First-principles data

r²SCAN gives SrRu2B2 in I4/mmm, No. 139 a ħΩ_p of 2.5 eV, an rms Fermi velocity √⟨v_F²⟩ of 0.30 ×10⁶ m/s, an electronic density of states N(EF) for both spin directions of 0.43 per eV per atom, a λep of 0.37, an electron–phonon transport coupling constant λtr of 0.35 and a phonon energy ħω where cumulative λtr(ω) reaches λtr/2 of 18 meV.

r²SCAN predicts that the Zr 3d core level of zirconium(IV) nitride (Zr3N4) in Pnma, No. 62 (reference: zirconium, in space group 194) has an EB measured from E_VBM of 179.63 eV, a core-level binding energy shift of 0.83 eV, an initial-state component of the XPS chemical shift of -0.49 eV and a final-state contribution to the CLS of 1.32 eV.

r2SCAN+rVV10 gives ScP2S6 in R3 (at 600 K) (remark: metallic, and in good metals electrons carry most of the heat; the lattice part leaves out scattering by electrons, so may be too high) a lattice heat conductivity of 1.5 W/m·K, an isotopically pure lattice thermal conductivity of 1.5 W/m·K, a κL at 100 nm grain size of 1.3 W/m·K, a lattice contribution to the thermal diffusivity of 0.87 mm²/s, a volumetric specific heat at constant volume of 1.75 MJ/(m³ K) and a Cv-weighted anharmonic phonon linewidth as % of frequency of 4.2.

HSE06 + spin-orbit coupling gives p-type conduction in Ba3In2O6 in I4/mmm, No. 139 a highest power factor normalised by the relaxation time at 300 K of 10 ×10¹⁰ W/(m K² s), a highest power factor normalised by the relaxation time at 600 K of 23 ×10¹⁰ W/(m K² s) and a highest power factor normalised by the relaxation time at 900 K of 35 ×10¹⁰ W/(m K² s).

HSE06 + spin-orbit coupling predicts that electrons in TeO2 in Pmc21 has a thermoelectric power (TEP) at 900 K with doping of 1e+18 per cubic centimetre of -750 uV/K, a thermoelectric power (TEP) at 900 K with doping of 1e+19 per cubic centimetre of -552 uV/K, a thermoelectric power (TEP) at 900 K with doping of 1e+20 per cubic centimetre of -355 uV/K and a thermoelectric power (TEP) at 900 K with doping of 1e+21 per cubic centimetre of -170 uV/K.

HSE06 + spin-orbit coupling gives p-type conduction in C4H14CaN2O7 in P-1, No. 2 a highest power factor normalised by the relaxation time at 300 K of 11 ×10¹⁰ W/(m K² s), a highest power factor normalised by the relaxation time at 600 K of 15 ×10¹⁰ W/(m K² s) and a highest power factor normalised by the relaxation time at 900 K of 15 ×10¹⁰ W/(m K² s).

r2SCAN+rVV10 gives In2Te2Se in I41md, No. 109 an energy above the hull (EAH) of 83 meV/atom, an atomisation energy per atom of 3.02 eV per atom, a mass per unit volume of 4.68 g/cc and a heat of formation with spin-orbit effects included of -0.418 eV per atom.

r2SCAN+U+rVV10 predicts that FeCl2 in C2/m has an energy above the hull (EAH) of 0.0 meV/atom and a mass per unit volume of 3.26 g/cc. When FeCl2 (lawrencite, R-3m) is measured, the density is 3.16 g/cm³ (specific gravity).

r²SCAN predicts that RbZnBP2O8 in P-1, No. 2 has an O rms displacement from equilibrium along a, ⟨u_a²⟩^(1/2), at 298 K of 0.112 Å, a u_rms(O) along b at 298 K of 0.118 Å and an rms thermal displacement of O atoms parallel to c at 298 K of 0.114 Å.

r2SCAN + spin-orbit coupling predicts that Zn2SnTe4 in P-42m, No. 111 (remark: The undoped crystal's own electrons and holes change the coefficient by 10 μV/K or more up to 10¹⁹ per cm³ at 300 K, up to 10²⁰ at 600 K and up to 10²⁰ at 900 K, and the second set's often at heavier doping and lower temperature too. Those values, of which some even have their sign reversed, hang on the gap, and on giving electrons and holes the same relaxation time. r2SCAN usually makes a gap too narrow. HSE06 gives these bands a gap of 0.19 eV) has an intrinsic carrier concentration at 300 K of 3.1e+18 per cm³, an intrinsic carrier concentration at 600 K of 1.5e+19 per cm³ and an intrinsic carrier concentration at 900 K of 3.5e+19 per cm³.

r²SCAN predicts that MgTiRhGa in F-43m, No. 216 has a maximum Pockels coefficient r_max of 0.94 pm/V, a maximum electro-optic figure of merit n³r of 94.0 pm/V, a max. EO figure of merit n³r/εr (εr parallel to the field) of 2.47 pm/V and a refractive index of 4.642.

r2SCAN and r2SCAN+rVV10 predicts that Ga3AsSe3 in Cm, No. 8 has a maximum Pockels coefficient r_max of 4.26 pm/V, a maximum electro-optic figure of merit n³r of 96.6 pm/V and a max. EO figure of merit n³r/εr (εr parallel to the field) of 8.43 pm/V.

HSE06 gives LiMoO2 in R-3m an ε∞ of 5.81, a refractive index of 2.41, a birefringence Δn of 0.784, a normal-incidence reflectance below the band gap of 0.171 and an electronic polarisability of 5.97 Å³ per formula unit.

r2SCAN + spin-orbit coupling gives p-type conduction in keatite silicon dioxide (remark: The holes are so heavy that they may hop rather than move in bands, which the calculation assumes) a thermoelectric power (TEP) at 600 K with doping of 1e+18 per cubic centimetre of 815 uV/K, a thermoelectric power (TEP) at 600 K with doping of 1e+19 per cubic centimetre of 616 uV/K, a thermoelectric power (TEP) at 600 K with doping of 1e+20 per cubic centimetre of 418 uV/K and a thermoelectric power (TEP) at 600 K with doping of 1e+21 per cubic centimetre of 219 uV/K.

HSE06 + spin-orbit coupling gives p-type conduction in CsCu3O2 in P-3m1, No. 164 a thermoelectric power (TEP) at 600 K with doping of 1e+18 per cubic centimetre of 691 uV/K, a thermoelectric power (TEP) at 600 K with doping of 1e+19 per cubic centimetre of 494 uV/K, a thermoelectric power (TEP) at 600 K with doping of 1e+20 per cubic centimetre of 301 uV/K and a thermoelectric power (TEP) at 600 K with doping of 1e+21 per cubic centimetre of 129 uV/K.

r²SCAN gives BaTiTeO6 in P312, No. 149 a F_vib(50 K) of 69 meV/atom, a F_vib(100 K) of 67 meV/atom, a F_vib(200 K) of 56 meV/atom, a F_vib(298 K) of 39 meV/atom, a F_vib(600 K) of -50 meV/atom and a F_vib(1000 K) of -222 meV/atom.